Calculated properties

* CsRb3Au6S5 in P31m: HSE calculated bandgap energy 3.00 eV
* K2MoS4 in Pnma: r2SCAN+rVV10 distance to the convex hull 0.0 meV per atom, energy of cohesion 3.99 eV/atom, ρ_calc 2.63 g/cm³